DFT results

Q: What does r2SCAN with hybrid band edges give for a-Mg$_{0.8}$Si$_{0.2}$O$_{1.2}$ in contact with ML MoSe$_2$ (remark: a learned potential made the glass; this method failed its lab check)?
A: The conduction band offset (CBO, Mg$_{0.8}$Si$_{0.2}$O$_{1.2}$ relative to MoSe$_2$) is 2.784 eV and the valence band offset (VBO, barrier for holes) is 2.032 eV.

Q: What does r2SCAN+rVV10 give for cubic C (110) with a Mg$_3$P$_2$ (110) overlayer?
A: The shortest interatomic distance across the interface is 1.91 angstrom.

Task: estimate the r2SCAN+rVV10 with HSE06 band edges result for the La$_2$Si$_2$O$_7$ (011)/SiC (110) [F$\bar{4}$3m] heterojunction.
Answer: valence band lineup (La$_2$Si$_2$O$_7$ measured from SiC) -1.09 eV and conduction band lineup (La$_2$Si$_2$O$_7$ measured from SiC) 3.63 eV

Task: estimate the a dielectric-dependent hybrid with spin–orbit coupling result for Ba0.5Pb0.5SnO3/K0.5Ag0.5TaO3 on SrSnO3(001) (remark: this method failed a lab check: barrier for electrons).
Answer: conduction band lineup (K$_{0.5}$Ag$_{0.5}$TaO$_3$ measured from Ba$_{0.5}$Pb$_{0.5}$SnO$_3$) 0.558 eV

Q: What does DFT-r2SCAN give for the crystalline Zr$_3$AlN$_4$–a-HfSiO$_4$ interface, interfacial oxygen 4.5 nm⁻² (remark: a learned potential made the glass)?
A: The work function Φ of the detached electrode is 4.633 eV.

Q: What does r2SCAN+rVV10 give for P6422 TaSi2(10-10) on Fm-3m SrSe(100) (remark: this method failed a lab check: work of separation)?
A: The work of interfacial separation is 1.00 J/m^2.

Task: estimate the r2SCAN+rVV10 result for MgSe (100) with a Nb$_3$B$_4$ (011) overlayer.
Answer: shortest interatomic distance across the interface 2.63 angstrom and interface dipole barrier 1.35 eV

Task: estimate the DFT-r2SCAN result for crystalline Cu3Ni on amorphous ZrO2 (remark: a learned potential made the glass).
Answer: work function Φ of the detached electrode 4.936 eV and unrelaxed W$_{ad}$ 0.994 J/m^2